First-principles data

Compound; Symmetry; Method; Remark; Result
GaAl4As2Sb3; I-4m2; GGA-PBEsol; -; "elastic constant C13 44.32 GPa; elastic constant C33 88.60 GPa; elastic constant C44 40.55 GPa; Poisson's ratio (Hill average) 0.269; Vickers hardness (empirical estimate) 4.884 GPa; longitudinal speed of sound in a polycrystal 4.855 km/s"
rhombohedral Fe7Pt6; R-3m, No. 166; GGA-PBEsol; -; "elastic constant C13 138.1 GPa; elastic constant C33 433.0 GPa; elastic constant C44 46.72 GPa; largest spin moment on one atom 2.608 μB; Poisson's ratio (Hill average) 0.346; longitudinal speed of sound in a polycrystal 4.430 km/s"
hexagonal CuGaMn; P-62m, No. 189; GGA-PBEsol; -; "elastic constant C13 81.68 GPa; elastic constant C33 220.2 GPa; elastic constant C44 65.85 GPa; largest spin moment on one atom 3.011 μB; Poisson's ratio (Hill average) 0.278; longitudinal speed of sound in a polycrystal 5.272 km/s"
rhombohedral In3N7Sc4; R3, No. 146; GGA-PBEsol; -; "elastic constant C13 102.7 GPa; elastic constant C33 384.0 GPa; elastic constant C44 108.9 GPa; Poisson's ratio (Hill average) 0.249"
Th2NBiO; I-4m2; GGA-PBEsol; -; "elastic constant C13 61.50 GPa; elastic constant C33 145.8 GPa; elastic constant C44 28.98 GPa; Poisson's ratio (Hill average) 0.296; longitudinal speed of sound in a polycrystal 3.861 km/s; transverse speed of sound in a polycrystal 2.079 km/s"
tetragonal GaIn2Mg; I-4m2, No. 119; GGA-PBEsol; -; "elastic constant C13 41.29 GPa; elastic constant C33 61.64 GPa; elastic constant C44 10.06 GPa; Poisson's ratio (Hill average) 0.406; longitudinal speed of sound in a polycrystal 3.156 km/s; transverse speed of sound in a polycrystal 1.257 km/s"
tetragonal FePt4; I4/m, No. 87; GGA-PBEsol; -; "elastic constant C13 224.8 GPa; elastic constant C33 326.4 GPa; elastic constant C44 119.4 GPa; largest spin moment on one atom 3.100 μB; Poisson's ratio (Hill average) 0.351; longitudinal speed of sound in a polycrystal 4.418 km/s"
tetragonal Fe5Ti4V; P4/mmm, No. 123; GGA-PBEsol; -; "elastic constant C13 130.0 GPa; elastic constant C33 389.3 GPa; elastic constant C44 75.27 GPa; largest spin moment on one atom 0.428 μB; Poisson's ratio (Hill average) 0.311; longitudinal speed of sound in a polycrystal 6.914 km/s"
In7P6As; R3m; GGA-PBEsol; -; "elastic constant C13 37.10 GPa; elastic constant C33 121.2 GPa; elastic constant C44 27.45 GPa; Poisson's ratio (Hill average) 0.292; Vickers hardness (empirical estimate) 4.741 GPa"
tetragonal ordered Ta0.5Nb0.5W; P4/mmm, No. 123; GGA-PBEsol; -; "elastic constant C13 189.6 GPa; elastic constant C33 397.1 GPa; elastic constant C44 72.17 GPa; Poisson's ratio (Hill average) 0.356; longitudinal speed of sound in a polycrystal 4.764 km/s; transverse speed of sound in a polycrystal 2.250 km/s"
hexagonal Ga2Mg6Mn; P-62m, No. 189; GGA-PBEsol; not the ground state; "elastic constant C13 23.03 GPa; elastic constant C33 79.56 GPa; elastic constant C44 23.59 GPa; largest spin moment on one atom 3.087 μB; Poisson's ratio (Hill average) 0.237; longitudinal speed of sound in a polycrystal 5.095 km/s"
Mg2Zn3STe4; R3m; GGA-PBEsol; -; "elastic constant C13 29.08 GPa; elastic constant C33 84.84 GPa; elastic constant C44 16.86 GPa; Poisson's ratio (Hill average) 0.317; longitudinal speed of sound in a polycrystal 3.985 km/s; transverse speed of sound in a polycrystal 2.064 km/s"
tetragonal As2Fe4Y; P4_2/mnm, No. 136; GGA-PBEsol; -; "elastic constant C13 130.2 GPa; elastic constant C33 250.3 GPa; elastic constant C44 112.1 GPa; largest spin moment on one atom 0.653 μB; Poisson's ratio (Hill average) 0.297; longitudinal speed of sound in a polycrystal 5.937 km/s"
trigonal CoCu3Ni4; P3m1, No. 156; r²SCAN; -; "elastic constant C13 104.2 GPa; elastic constant C33 333.8 GPa; elastic constant C44 52.05 GPa; largest spin moment on one atom 1.959 μB; Poisson's ratio (Hill average) 0.328"
tetragonal Bi2Ca2SSr2; I4/mmm, No. 139; GGA-PBEsol; -; "elastic constant C13 13.42 GPa; elastic constant C33 85.49 GPa; elastic constant C44 18.11 GPa; Poisson's ratio (Hill average) 0.228; longitudinal speed of sound in a polycrystal 3.749 km/s; transverse speed of sound in a polycrystal 2.225 km/s"
FePt4Pd4; I4/mmm; GGA-PBEsol; -; "elastic constant C13 199.4 GPa; elastic constant C33 303.0 GPa; elastic constant C44 107.5 GPa; largest spin moment on one atom 3.284 μB; Poisson's ratio (Hill average) 0.346; longitudinal speed of sound in a polycrystal 4.641 km/s"